DFT results

Calculations on cubic Rb2LiCdF6 (space group Fm-3m) with DFT-LDA yield a volume of 13.7 Å³/atom.

Calculations on a (001)-oriented surface of tetragonal Ti8Nb (space group I4/mmm) (8.0 Å film) with DFT (PBEsol) yield a work function Φ of 4.16 eV.

With HSE06 hybrid DFT, we obtain for a substitutional Sb impurity at the Ag site (Sb_Ag) (site 1 of 2) in orthorhombic Ag3PSe4 (space group Pmn21) (1 in 12) a substitution energy of 0.89 eV.

With DFT (PBEsol), we obtain for a (111) thin film of TiRh3 (about 13 Å thick, with Ir for the outermost Rh) a work function Φ of 5.11 eV.

Calculations on a (001)-oriented surface of tetragonal NpS2 (space group P4/nmm) (7.5 Å film) with DFT (PBEsol) yield a work function Φ of 4.43 eV.

With DFT (PBEsol), we obtain for a substitutional Ni impurity at the Fe site (Ni_Fe) in tetragonal FeCoAl2 (space group I41/amd) (25% Ni) an electronic DOS in a window of about ±0.4 eV centered on the Fermi energy of 0.662 states/eV per atom, a spin polarisation near the Fermi level of -9.77 %, a total spin magnetic moment of the cell of 0.395 μ_B and a maximum spin magnetic moment on a single atom of 0.215 μ_B.

Calculations on a (11-20)-oriented surface of trigonal MgPbSnS3 (space group P3m1) (9.9 Å film) with HISS yield a calculated bandgap of 1.30 eV.

With OFR2, we obtain for tetragonal ordered LaRu2Al1.5In0.5B (space group I4mm) a formation energy of -0.60 eV/atom.

Calculations on a neutral As-site vacancy (V_As) (site 4 of 5) in monoclinic ordered In0.2Ga0.2Al0.6As (space group Cm) (30-atom cell) with RS-DDH yield a calculated occupied-unoccupied gap of 0.000 eV.

Calculations on Y8P3S4 (space group C2/m) with HSE06 hybrid DFT yield an electronic DOS in a window of about ±0.4 eV centered on the Fermi energy of 0.310 states/eV per atom.

Calculations on cubic Si3As4 (space group P-43m) with PBE0@PBE yield a calculated largest energy gap near the Fermi level of 1.530 eV and a calculated occupied-unoccupied gap of 1.530 eV.

Calculations on Ga substituting for Be in Be2Cl3I (space group Cm) (1 in 12) with PBEsol+D3(BJ) yield a total spin magnetic moment of the cell of 1 μ_B and a maximum spin magnetic moment on a single atom of 0.288 μ_B.

Calculations on a neutral La-site vacancy (V_La) in double perovskite LiLa2MoO6 (40-atom cell) with DFT (PBEsol) yield a total spin magnetic moment of the cell of 0.982 μ_B and a maximum spin magnetic moment on a single atom of 0.300 μ_B.

With HSE12s, we obtain for a (11-20)-oriented surface of trigonal ordered Hg0.25Zn0.75S0.25Te0.75 (space group P3m1) (10.6 Å film) (remark: doubtful: it includes the strain energy of another functional's geometry) a specific surface energy of 0.08 J/m².

Calculations on a (010)-oriented surface of monoclinic lanthanum orthoniobate (space group P2/c) (17.0 Å film) with HSE06 hybrid DFT yield an ionization energy of 7.82 eV.

With PET-MAD-S 1.6 (machine-learned potential), we obtain for a (11-20)-oriented surface of rhombohedral CdGaAsS (space group R3m) (12.1 Å film) a specific surface energy of 0.54 J/m².